First-principles data

Compound	Symmetry	Case	Functional	Remark	Result
cubic Si	Fd-3m	interstitial Cr at the perfect 60° dislocation, Burgers vector 1/2⟨110⟩, line along ⟨110⟩, glide plane (111), core structure: glide set, with a 5/7 ring and its core atoms paired along the line, one defect per 15.4 Å of line	HSE06 on r²SCAN geometries	not checked against measurements	most stable charge state (at the core, Fermi level at mid-gap) 1 e; most stable charge state (in the bulk, Fermi level at mid-gap) 1 e
additional copper atom in the amorphous As2Se3 matrix	-	EF halfway between the valence and conduction band edges	r²SCAN+rVV10 on r²SCAN geometries	the same calculation in r2SCAN missed its lab check; a learned potential made the glass; no lower charge was tried; the guest binds to a flaw of the glass in some cells	most stable charge state -1 e